Compound, System, Method, Remark, "Removal energy at the easiest site found, with any ligands taken from the surface [eV]"
"aminated (001) surface of monoclinic HfO2, bearing bridging NH2 and OH at 3.8 and 3.8 nm⁻², respectively, after adsorbing 7.6 HF per nm²", "removal of one surface atom as HfF4(g), surface unit cell of 1.05 nm²", HSE06//r2SCAN+rVV10, "not checked against measurements; a rebuilt layer, which a real surface needn't reach; an upper bound; the starting surface has a lower form", 4.62
"initially bare amorphous InGaZnO4, after adsorbing 3.4 HF per nm²", "removal of one surface atom as InF3(g), 1.16 nm² cell", rev-vdW-DF2//r2SCAN+rVV10, "not checked against measurements; a rebuilt layer, which a real surface needn't reach; an upper bound; one patch of a glass that a learned potential made", 5.34
4H-SiC(000-1)–H (one H per topmost C) after Br substitution at 12.2 sites per nm², "removal of one surface atom as SiBr(g), surface unit cell of 0.98 nm²", r2SCAN+rVV10, "not checked against measurements; a rebuilt layer, which a real surface needn't reach; an upper bound; on the hexagonally stacked one of this polytype's two terraces", 4.99
"Si(100) slab with I surface coverage of 13.5 atoms per square nanometre, built from the bare p(2×2) surface with buckled dimers", "removal of one surface atom as SiI2(g), surface unit cell of 1.18 nm²", RPBE//r2SCAN+rVV10, "not checked against measurements; a rebuilt layer, which a real surface needn't reach; an upper bound; may include the layer's own relaxation", -0.39
Cl/Ir(100) with 6.8 Cl atoms nm⁻² adsorbed on the originally clean surface, "removal of one surface atom as IrCl3(g), surface unit cell of 1.18 nm²", RPBE//r2SCAN+rVV10, not checked against measurements; an upper bound, 5.16
N/Al(100) with 3.1 N atoms nm⁻² adsorbed on the originally clean surface, "removal of one surface atom as Al(g), surface unit cell of 1.27 nm²", RPBE//r2SCAN+rVV10, "not checked against measurements; a rebuilt layer, which a real surface needn't reach; an upper bound", 3.68
"diamond(111), with one H on each top C atom, after adsorbing 4.6 H per nm²", "removal of one surface atom as CH4(g), 0.88 nm² cell", r2SCAN+rVV10, "not checked against measurements; a rebuilt layer, which a real surface needn't reach; an upper bound", 2.85
restructured clean β-Si3N4(0001) after a surface hydrogen uptake of 12.0 atoms nm⁻², "removal of one surface atom as NH3(g), surface unit cell of 1.50 nm²", r2SCAN+rVV10, "not checked against measurements; a rebuilt layer, which a real surface needn't reach; an upper bound", 5.37
Br/Mo(100) with 15.2 Br atoms nm⁻² adsorbed on the originally clean surface, "removal of one surface atom as MoBr4(g), surface unit cell of 0.79 nm²", rev-vdW-DF2//r2SCAN+rVV10, "not checked against measurements; a rebuilt layer, which a real surface needn't reach; an upper bound; r2SCAN+rVV10's magnetism here may be an artefact", 1.62
otherwise bare Y2O3(111) slab in the bixbyite structure carrying 9.3 adsorbed HBr per nm², "removal of one surface atom as YBr3(g), surface unit cell of 1.94 nm²", RPBE//r2SCAN+rVV10, "not checked against measurements; a rebuilt layer, which a real surface needn't reach; an upper bound", 0.98
"H adsorbed on clean cubic TaN(100), coverage 20.8 nm⁻²", "removal of one surface atom as Ta(g), surface unit cell of 0.77 nm²", RPBE//r2SCAN+rVV10, "not checked against measurements; a rebuilt layer, which a real surface needn't reach; an upper bound; its electronic state is in doubt; r2SCAN+rVV10's magnetism here may be an artefact; the slab may be too thin; the starting surface has a lower form", 9.82
GaN (0001) slab carrying 0.75 F per top Ga plus 1.9 adsorbed HF per nm², "removal of one surface atom as GaF3(g), surface unit cell of 1.05 nm²", HSE06//r2SCAN+rVV10, "not checked against measurements; a rebuilt layer, which a real surface needn't reach; an upper bound; the polar slab has an unscreened field", 3.96